{"formula": "amorphous Al2O3 with a surface fluorine density of 7.2 nm⁻²", "case": "F atom (bonded to 3 Al of the surface) of reacted HF (split into F (on Al) and H (on O)), adsorption density 0.90 nm⁻²", "xc": "r2SCAN ΔSCF on r2SCAN+rVV10 geometries", "remark": "not checked against measurements; one small patch, and a learned potential made the glass; the surface is metastable, as it has a lower form; other products may be lower", "F 1s core-level shift (CLS) from the line of F bound to H in gas-phase HF [eV]": -1.02, "ΔBE_initial(F 1s) vs. F bonded to H in HF(g) [eV]": 1.92, "final-state relaxation contribution to the F 1s chemical shift from fluorine bonded to hydrogen in the free HF molecule [eV]": -2.94}
{"formula": "bare RuAl(110)", "case": "F atom (bonded to Al and 2 Ru of the surface) of reacted NF3 (split into N (on Al and Ru) and 3 × F (on Al and Ru)), coverage 1.00 per nm²", "xc": "RPBE ΔSCF on r2SCAN+rVV10 geometries", "remark": "not checked against measurements; other products may be lower", "F 1s CLS vs. N-bonded F in gas-phase NF3 (WF of the adsorbate-free surface added) [eV]": -5.72}
{"formula": "bare amorphous InGaZnO4", "case": "F atom (in ClF2; bonded to Cl, and to In of the surface) of reacted ClF3 (split into ClF2 (on In and O) and F (on Zn)), coverage 0.86 per nm²", "xc": "PBEsol ΔSCF on r2SCAN+rVV10 geometries", "remark": "not checked against measurements; one small patch, and a learned potential made the glass; other products may be lower; less sure, as electrons probably drifted into a level that the hole pulls down", "F 1s binding energy minus the mean 1s binding energy of the inequivalent F atoms bonded to Cl in gaseous ClF3 [eV]": -2.30}
{"formula": "4H-SiC", "sg": "P6_3mc", "case": "pair made of fluorine in an interstitial position and a fluorine atom occupying a carbon lattice site, 4H polytype, charge +2, on the C site with 4 Si at 1.89 Å, atom: F with 2 Si at 1.76 to 1.80 Å and 1 F at 2.03 Å, part of the defect", "xc": "HSE06 ΔSCF on r2SCAN geometries", "remark": "such values missed their lab check, which had only other elements", "F 1s core-level binding energy shift relative to substitutional F on the C site in charge state +1 [eV]": 0.56}
{"formula": "hydroxylated m-ZrO2(-111) slab with 4.5 bridge-bonded OH per nm² of surface", "case": "F atom (bonded to Zr of the surface; F-surface Zr 1.99 Å; one of 2 alike) of reacted NF3 (split into NO (with O from the slab, with no bond to the surface) and 3 × F (on Zr)), adsorption density 0.75 nm⁻²", "xc": "HSE06 ΔSCF on r2SCAN+rVV10 geometries", "remark": "not checked against measurements; other products may be lower", "F 1s core-level shift (CLS) from the line of F bound to N in gas-phase NF3 [eV]": -6.36}
{"formula": "monoclinic HfO2", "sg": "P21/c", "case": "F on O's site, charge -1, on the O site with 3 Hf at 2.04 to 2.14 Å, atom: F with 3 Hf at 2.16 to 2.26 Å and 6 O at 2.48 to 2.78 Å, part of the defect", "xc": "PBEsol ΔSCF on r2SCAN geometries", "remark": "such values missed their lab check, which had only other elements; less sure, as charge may have moved towards the hole", "F 1s core-level binding energy shift relative to substitutional F on the O site in charge state +1 [eV]": -0.66}
{"formula": "wurtzite GaN", "sg": "P63mc", "case": "As on N's site next to F on N's site, charge 0, atom: F with 3 Ga at 1.92 to 2.46 Å, part of the defect", "xc": "r2SCAN ΔSCF", "remark": "such values missed their lab check, which had only other elements", "F 1s core-level binding energy shift relative to substitutional F on the N site in charge state +2 [eV]": -1.78, "initial-state contribution to the F 1s core-level shift relative to substitutional F on the N site in charge state +2 [eV]": -2.10, "F 1s XPS shift due to final-state effects (referenced to fluorine substituting for nitrogen in the +2 charge state) [eV]": 0.32}
{"formula": "Cl-terminated Si(100)-(2×1) (one Cl per dimer atom)", "case": "F atom (bonded to Si of the surface; 2.0 Å below the adsorbate-free surface's top heavy atom) of reacted XeF2 (split into Xe (with no bond to the surface) and 2 × F (on Si)), adsorption density 0.85 nm⁻²", "xc": "HSE06 ΔSCF on r2SCAN+rVV10 geometries", "remark": "not checked against measurements; other products may be lower", "F 1s core-level shift (CLS) from the line of F bound to Xe in gas-phase XeF2 [eV]": -0.20}